Q: What does GGA-PBEsol give for the band of the O-H stretch of hydrogen-bonded OH bonded to Si (one mode per cell) at the reacting site before the step O-MoCl4* + H2O → O-MoCl3(OH)* + HCl (earlier: MoCl5 binds at O-H and loses Cl as HCl) on low-cristobalite SiO2(101) (single-silanol coverage: 4.9 nm⁻²) (computational cell 1.6 nm² in area) (remark: such values missed their lab check in r2SCAN+rVV10)?
A: The harmonic wavenumber is 3428 cm-1.

Task: estimate the r2SCAN+rVV10 result for the band of the rock of CH3 bonded to N (mixed with the antisymmetric N-C stretch of CH3 bonded to N; the 2nd highest in wavenumber of 3 such; 10 modes per cell) at the reacting site after the step Hf(NMe2)4 → Hf(NMe2)3* + NMe2* on clean GaN(10-10) (computational cell 1.0 nm² in area) (remark: the product may have lower forms).
Answer: harmonic wavenumber (intensity-weighted mean) 1142 cm-1 and harmonic wavenumber with D in place of H 946 cm-1

Task: estimate the GGA-PBEsol result for the band of the bend of OH bonded to two Al (the 2nd highest in wavenumber of 3 such; 2 modes per cell) at the reacting site before the step O-H* + Si(nPr)Cl3 → O-Si(nPr)Cl2* + HCl on hydroxylated α-Al2O3(0001), with 15.3 bridging OH per nm² (1.4 nm² cell) (remark: such values missed their lab check in r2SCAN+rVV10; less sure, as it couples to atoms that were held).
Answer: harmonic wavenumber (intensity-weighted mean) 778 cm-1

Q: What does rev-vdW-DF2 give for the band of the umbrella of CH3 bonded to Pt (the lower in wavenumber of 2 such; 2 modes per cell) at the reacting site after the step Pt(MeCp)Me3 → C9H15Pt* + H* (Pt(MeCp)Me3 dissociates at a C-H bond of the ring's methyl) on Ru(0001)-(2×2)-O (hcp hollow, 1/4 ML) (computational cell 1.0 nm² in area) (remark: such values missed their lab check in r2SCAN+rVV10; the product may have lower forms)?
A: The harmonic wavenumber (intensity-weighted mean) is 1203 cm-1.

Task: estimate the rev-vdW-DF2 result for the band of the bend of SiH bonded to Ge and two Si (2 modes per cell) at the reacting site after the step SiH3Cl(g) → SiH2Cl* + H* (at the two atoms of one dimer (bare Si and bare Ge)) on pristine Si(001)(2×1) (computational cell 2.4 nm² in area) (remark: the product may have lower forms).
Answer: harmonic wavenumber (intensity-weighted mean) 579 cm-1

Task: estimate the r²SCAN result for a defect pair of a tantalum atom occupying a molybdenum lattice site and the hydrogen interstitial in molybdenite (MoS2) (No. 194) (2H polytype, at the measured lattice, charge 0, C2v symmetry, local vibrational mode: the 3rd highest of 4).
Answer: harmonic wavenumber 718 cm-1 and harmonic wavenumber (D in place of the defect's H) 522 cm-1

Q: What does RPBE at r2SCAN's lattice give for a defect pair of a fluorine atom occupying an oxygen lattice site and a silicon atom occupying a lanthanum lattice site in hexagonal La2O3 (charge +2, at a 6-fold site of O, Cs symmetry, local vibrational mode: the 3rd highest of 4, mostly of atoms other than the defect's Si and F) (remark: its lab check passed, but had no case like this)?
A: The harmonic wavenumber (70-site cell, one k-point) is 771 cm-1.

Q: What does GGA-PBEsol give for the band of the scissor of CH2 bonded to two C (2 modes per cell) at the reacting site after the step Ru(chd)(CO)3 → Ru(chd)(CO)2* + CO (chd = 1,3-cyclohexadiene) on β-Si3N4(0001) with 6.0 NH2 and 6.0 NH per nm² (1.5 nm² cell) (remark: such values missed their lab check in r2SCAN+rVV10; the product may have lower forms)?
A: The harmonic wavenumber (intensity-weighted mean) is 1444 cm-1.

Q: What does rev-vdW-DF2 give for the band of the bend of OH bonded to Ga and Mo (mixed with the Mo-Cl stretch of Cl bonded to Mo; the lower in wavenumber of 2 such; one mode per cell) at the reacting site after the step O-H* + MoO2Cl2 → O-MoO2Cl* + HCl on amorphous InGaZnO4 with 6.9 OH per nm² (1.2 nm² cell) (remark: such values missed their lab check in r2SCAN+rVV10; one small patch, and a learned potential made the glass; the product may have lower forms; less sure, as it couples to atoms that were held)?
A: The harmonic wavenumber is 392 cm-1.

Q: What does GGA-PBEsol give for the band of the symmetric Mo-C stretch of CH bonded to two C and three Mo (mixed with the Mo-C stretch of C bonded to three C and Mo; one mode per cell) at the reacting site after the step Pt(MeCp)Me3 → Pt(MeCp)Me2* + Me* on bare (110)-oriented Mo (computational cell 1.1 nm² in area) (remark: such values missed their lab check in r2SCAN+rVV10; other bonds also changed, which the equation doesn't show; the product may have lower forms)?
A: The harmonic wavenumber is 353 cm-1.

Task: estimate the HSE06 at r2SCAN's lattice result for a defect pair of a nitrogen atom occupying an oxygen lattice site and a vacancy on the scandium sublattice in cubic Sc2O3 (No. 206) (charge +1, C1 symmetry, local vibrational mode: the highest of 2) (remark: its lab check passed, but had no case like this).
Answer: harmonic wavenumber 1121 cm-1

Task: estimate the PBEsol at r2SCAN's lattice result for P on Ge's site next to a vacancy of Ge in alpha-quartz GeO2 (P3121) (charge -1, C1 symmetry, local vibrational mode: the 3rd highest of 6 found about its light atoms, in a phonon gap) (remark: its lab check passed, but had no case like this; further local modes may be missing).
Answer: harmonic wavenumber 657 cm-1

Q: What does RPBE at r2SCAN's lattice give for a defect pair of a vacancy on the hafnium sublattice and the hydrogen interstitial in polar orthorhombic HfO2 (No. 29) (charge -1, C1 symmetry, local vibrational mode: the 2nd highest of 3, a bend or wag of H across its bond to O)?
A: The harmonic wavenumber is 1036 cm-1.

Q: What does r²SCAN give for a defect pair of an aluminum atom occupying an yttrium lattice site and an oxygen self-interstitial in bixbyite Y2O3 (charge +2, C1 symmetry, local vibrational mode: the highest of 3) (remark: its lab check passed, but had no case like this)?
A: The harmonic wavenumber is 899 cm-1 and the harmonic wavenumber (¹⁸O in place of ¹⁶O at the defect's O) is 872 cm-1.

Task: estimate the PBEsol at r2SCAN's lattice result for C on O's site next to Ga on In's site in bixbyite In2O3 (Ia-3) (charge +2, C1 symmetry, local vibrational mode: the 2nd highest of 3 found about its light atoms) (remark: its lab check passed, but had no case like this).
Answer: harmonic wavenumber 1373 cm-1

Q: What does rev-vdW-DF2 give for the band of the C-H stretch of CH3 bonded to N (the lower in wavenumber of 2 such; one mode per cell) at the reacting site after the step Hf(NEtMe)4 → Hf(NEtMe)3* + NEtMe* on bare Ge(100), with buckled dimers (p(2×2)) (1.3 nm² cell) (remark: the product may have lower forms)?
A: The harmonic wavenumber is 2812 cm-1.

Task: estimate the HSE06 at r2SCAN's lattice result for a defect pair of a boron atom occupying an aluminum lattice site and a calcium atom occupying an aluminum lattice site in wurtzite AlN (No. 186) (charge -1, Cs symmetry, local vibrational mode: the 2nd highest of 3) (remark: may lie within the host's longitudinal optical band).
Answer: harmonic wavenumber 935 cm-1

Task: estimate the r²SCAN result for Cl on Se's site next to interstitial H in 2H-WSe2 (P63/mmc) (2H polytype, at the measured lattice, charge -1, Cs symmetry, local vibrational mode: the highest of 3).
Answer: harmonic wavenumber 1387 cm-1 and harmonic wavenumber (D in place of the defect's H) 984 cm-1

Q: What does PBEsol at r2SCAN's lattice give for a vacancy of Si next to interstitial F in 4H-SiC (P63mc) (4H polytype, charge -2, Cs symmetry, local vibrational mode: the only one, mainly a stretch of C-F) (remark: may lie within the host's longitudinal optical band)?
A: The harmonic wavenumber is 953 cm-1.

Task: estimate the RPBE at r2SCAN's lattice result for P on Si's site next to P on Si's site in HfSiO4 (I41/amd) (charge 0, C1 symmetry, local vibrational mode: the only one) (remark: its lab check passed, but had no case like this; the structure may be metastable in r2SCAN; may lie within the host's longitudinal optical band).
Answer: harmonic wavenumber 1132 cm-1

Task: estimate the PBEsol at r2SCAN's lattice result for a defect pair of a phosphorus atom occupying a silicon lattice site and a vacancy on the silicon sublattice in zircon (ZrSiO4) (charge 0, Cs symmetry, local vibrational mode: the 2nd highest of 2) (remark: its lab check passed, but had no case like this; may lie within the host's longitudinal optical band).
Answer: harmonic wavenumber 1096 cm-1

Q: What does HSE06 at r2SCAN's lattice give for a defect pair of a lanthanum atom occupying a zirconium lattice site and the hydrogen interstitial in ordered Hf0.5Zr0.5O2 (No. 7) (polar orthorhombic phase, Hf and Zr in alternate (001) planes, charge -2, C1 symmetry, local vibrational mode: the 3rd highest of 3)?
A: The harmonic wavenumber (96-site cell, one k-point) is 1143 cm-1.

Task: estimate the r²SCAN result for P on In's site next to P on In's site in zinc-blende InP (F-43m) (charge 0, C1 symmetry, local vibrational mode: the 4th highest of 15 found about its light atoms) (remark: further local modes may be missing).
Answer: harmonic wavenumber 370 cm-1

Q: What does RPBE at r2SCAN's lattice give for an oxygen atom occupying a fluorine lattice site in CaF2 (No. 225) (charge -1, Td symmetry, local vibrational mode: the only one, 3-fold degenerate)?
A: The harmonic wavenumber is 483 cm-1.